DFT results

When La-doped zinc-blende GaN (16.7% of cations replaced) (stress-free, one quasi-random Ga40La8N48 cell) is calculated with HSE06 on r²SCAN+rVV10 geometries (remark: not checked against measurements), the ΔE_v relative to wurtzite (anion alignment) is -0.07 eV and the LUMO level relative to the wurtzite phase's LUMO, aligned at the anions is -0.05 eV.
When the layered hexagonal polymorph of AlN (kept unbuckled) with lanthanum on 16.7% of all metal sites (those of one basal plane filled before the adjacent plane is started) (stress-free, Al40La8N48 cell) is calculated with HSE06 on r²SCAN+rVV10 geometries (remark: not checked against measurements), the ΔE_v relative to wurtzite (anion alignment) is 1.37 eV and the LUMO level relative to the wurtzite phase's LUMO, aligned at the anions is 0.32 eV.
We ran HSE06 on r²SCAN+rVV10 geometries on La-doped zinc-blende Al0.75Sc0.25N (2.08% of cations replaced) (stress-free, one quasi-random Al35Sc12LaN48 cell) (remark: not checked against measurements) and found that its ΔE_v relative to wurtzite (anion alignment) is 0.24 eV and its LUMO level relative to the wurtzite phase's LUMO, aligned at the anions is -0.61 eV.
We ran HSE06 on r²SCAN+rVV10 geometries on Mg-doped Al0.75Sc0.25N in the planar-constrained layered hexagonal phase (18.8% cation substitution, compensating vacancies at 6.25% of N sites) (stress-free, one quasi-random Al27Sc12Mg9N45 cell) (remark: not checked against measurements) and found that its ΔE_v relative to wurtzite (anion alignment) is 0.37 eV and its LUMO level relative to the wurtzite phase's LUMO, aligned at the anions is 0.06 eV.
When Ca-doped zinc-blende ZnO (8.33% of cations replaced) (stress-free, one quasi-random Zn44Ca4O48 cell) is calculated with HSE06 on r²SCAN+rVV10 geometries (remark: not checked against measurements), the ΔE_v relative to wurtzite (anion alignment) is 0.04 eV and the LUMO level relative to the wurtzite phase's LUMO, aligned at the anions is -0.10 eV.
We ran HSE06 on r²SCAN+rVV10 geometries on Gd-doped rocksalt AlN with 4.17% of the cation sites substituted (stress-free, one quasi-random Al46Gd2N48 cell) (remark: not checked against measurements; 4f levels left out) and found that its ΔE_v relative to wurtzite (anion alignment) is 0.84 eV and its LUMO level relative to the wurtzite phase's LUMO, aligned at the anions is 0.65 eV.
We ran HSE06 on r²SCAN+rVV10 geometries on Y-doped zinc-blende GaN (50% of cations replaced) (stress-free, one quasi-random Ga24Y24N48 cell) (remark: not checked against measurements) and found that its ΔE_v relative to wurtzite (anion alignment) is -0.05 eV and its LUMO level relative to the wurtzite phase's LUMO, aligned at the anions is -0.18 eV.
When zinc blende GaN with Y on 8.33% of the cation sites (stress-free, one quasi-random Ga44Y4N48 cell) is calculated with HSE06 on r²SCAN+rVV10 geometries (remark: not checked against measurements), the ΔE_v relative to wurtzite (anion alignment) is -0.02 eV and the LUMO level relative to the wurtzite phase's LUMO, aligned at the anions is -0.15 eV.
We ran HSE06 on r²SCAN+rVV10 geometries on zinc blende AlN with Be on 16.7% of the cation sites and Hf on 16.7% of the cation sites (stress-free, one quasi-random Al32Be8Hf8N48 cell) (remark: not checked against measurements) and found that its ΔE_v relative to wurtzite (anion alignment) is -0.49 eV and its LUMO level relative to the wurtzite phase's LUMO, aligned at the anions is -0.64 eV.
When rock-salt GaN co-doped with 8.33 at.% Mg and 8.33 at.% Si (cation basis) (stress-free, one quasi-random Ga40Mg4Si4N48 cell) is calculated with HSE06 on r²SCAN+rVV10 geometries (remark: not checked against measurements), the ΔE_v relative to wurtzite (anion alignment) is -0.01 eV and the LUMO level relative to the wurtzite phase's LUMO, aligned at the anions is -0.77 eV.
We ran HSE06 on r²SCAN+rVV10 geometries on zinc and tantalum co-doped zinc blende GaN, 16.7 at.% Zn and 8.33 at.% Ta on the cation sublattice (stress-free, one quasi-random Ga36Zn8Ta4N48 cell) (remark: not checked against measurements) and found that its ΔE_v relative to wurtzite (anion alignment) is 0.29 eV and its LUMO level relative to the wurtzite phase's LUMO, aligned at the anions is -0.44 eV.
When rock salt GaN with Be on 8.33% of the cation sites and O on 8.33% of the anion sites (stress-free, one quasi-random Ga44Be4N44O4 cell) is calculated with HSE06 on r²SCAN+rVV10 geometries (remark: not checked against measurements), the ΔE_v relative to wurtzite (anion alignment) is 0.25 eV and the LUMO level relative to the wurtzite phase's LUMO, aligned at the anions is -0.91 eV.
When Yb-doped zinc-blende AlN (25% of cations replaced) (stress-free, one quasi-random Al36Yb12N48 cell) is calculated with HSE06 on r²SCAN+rVV10 geometries (remark: not checked against measurements; 4f levels left out), the ΔE_v relative to wurtzite (anion alignment) is -0.11 eV and the LUMO level relative to the wurtzite phase's LUMO, aligned at the anions is -0.49 eV.
When layered hexagonal (held flat) AlN with Mg on 4.17% of the cation sites and Ta on 2.08% of the cation sites (stress-free, one quasi-random Al45Mg2TaN48 cell) is calculated with HSE06 on r²SCAN+rVV10 geometries (remark: not checked against measurements), the ΔE_v relative to wurtzite (anion alignment) is 1.01 eV and the LUMO level relative to the wurtzite phase's LUMO, aligned at the anions is -0.01 eV.
We ran HSE06 on r²SCAN+rVV10 geometries on layered hexagonal AlN (layers constrained to be planar) co-doped with 8.33% Be on the cation sublattice and 8.33% O on the anion sublattice (stress-free, one quasi-random Al44Be4N44O4 cell) (remark: not checked against measurements) and found that its ΔE_v relative to wurtzite (anion alignment) is 1.14 eV and its LUMO level relative to the wurtzite phase's LUMO, aligned at the anions is 0.33 eV.
We ran HSE06 on r²SCAN+rVV10 geometries on Yb-doped zinc-blende GaN (33.3% of cations replaced) (stress-free, one quasi-random Ga32Yb16N48 cell) (remark: not checked against measurements; 4f levels left out) and found that its ΔE_v relative to wurtzite (anion alignment) is -0.08 eV and its LUMO level relative to the wurtzite phase's LUMO, aligned at the anions is -0.11 eV.